Computed values

[r²SCAN] Mg2Ir3Si (R-3m): magnetic moment = 0.00 μB per atom
[a fit to the RPA's screening (on r2SCAN's bands)] indium monoxide (I4/mmm): screening wavenumber = 1.23 Å⁻¹
[RPBE] Ge1 Rh1 Y1 (Pnma), (101) slab: oxygen adsorption energy calculated with the RPBE functional = -1.555 eV
[r2SCAN+U ΔSCF, scaled to measurement] LuAlO3 (P63cm): estimated energy of the first Ce³⁺ 4f–5d absorption band = 2.88 eV
[r²SCAN] Ca3 O12 Si3 Y2 (Ia-3d): cell volume per atom = 12.3 A^3/atom
[r2SCAN+rVV10] S1 Si1 Te1 (P2_1/c): cell volume per atom = 28.2 A^3/atom
[r²SCAN] Ni1 Si3 Y1 (Cmmm): heat of formation = -0.71 eV atom⁻¹
[r²SCAN] Mo4 V4 W3 (C2/m): bulk modulus = 259 GPa
[r2SCAN+U] AlTi2O5 (Cmcm): modulus of rigidity = 83 GPa, elastic modulus (E) = 219 GPa
[r²SCAN] Li7W5O16 (Cm): ρ = 7.16 g/cm^3, decomposition energy (negative if stable) = 65 meV atom⁻¹, cohesion energy = 5.72 eV atom⁻¹
[a hydrogen-like model (on r2SCAN's band mass)] Cu2CdGeSe2S2 (C2), Ag on Cd's site (remark: a hydrogen-like estimate): acceptor ionization energy = 0.05 eV, depth of the defect's deepest level from the nearer band edge = 0.05 eV
[HSE06] Mg1 O4 Sn1 Zn1 (Imma): cell volume per atom = 11.5 A^3/atom